| formula | system | theory | remark | electronic energy ΔE of the product complex referenced to the free reactants [kJ mol⁻¹] |
|---|---|---|---|---|
| aqueous Ga(OH)₂(H₂O)-PH₂ + HF₂⁻ reaction (Ga–P cleavage, GaP cluster model) | 3 added explicit waters, c(etchant) = 1 mol/L, via initial addition of the new group to the metal | ωB97M-V/SMD//B3LYP-D4 | this method missed its lab check; includes the metal's uptake of water; the metal may hold too few waters | -106.3 |